Computed values

GaZr3 in Pmma, (100)-oriented surface | r2SCAN meta-GGA | specific surface energy 1.66 J/m²
Ba7O17V4 in R-3m, (11-20)-oriented surface | r2SCAN meta-GGA | specific surface energy 0.50 J/m²
LiNSn in P63mc, (10-12)-oriented surface | r2SCAN+rVV10 (remark: may be polar) | specific surface energy 0.79 J/m²
BaPt4Th in F-43m, (100)-oriented surface | r2SCAN meta-GGA | specific surface energy 0.65 J/m²
As4GeHg2Sn in I-4, (102)-oriented surface | r2SCAN+rVV10 | specific surface energy 0.62 J/m²
CLiSc in F-43m, (210)-oriented surface | r2SCAN meta-GGA (remark: may be polar) | specific surface energy 1.83 J/m²
Hf2Sb in I4/mmm, (001)-oriented surface | GGA-PBEsol | specific surface energy 1.24 J/m²
CaO8Sc4Y in Pmn21, (011)-oriented surface | r2SCAN meta-GGA | specific surface energy 1.34 J/m²
phosphorus(III) oxide in P21/m, (110)-oriented surface | r2SCAN+rVV10 | specific surface energy 0.07 J/m²
AsCs4O3 in R-3m, (01-15)-oriented surface | r2SCAN+rVV10 | specific surface energy 0.20 J/m²
AgAu2Ga2O6Sc in C2/m, (100)-oriented surface | r2SCAN meta-GGA | specific surface energy 0.79 J/m²
AlCa2CuO4 in P4/mmm, (101)-oriented surface | r2SCAN meta-GGA | specific surface energy 1.11 J/m²
SrPtSb-type AsBaPt, (11-22)-oriented surface | r2SCAN meta-GGA | specific surface energy 0.69 J/m²
In31Rb in I4/mmm, (301)-oriented surface | r2SCAN meta-GGA | specific surface energy 0.31 J/m²
Ge3Sn in P-4m2, (211)-oriented surface | r2SCAN meta-GGA | specific surface energy 0.92 J/m²
titanium tritelluride in P21/m, (100)-oriented surface | r2SCAN+D4 | specific surface energy 0.21 J/m²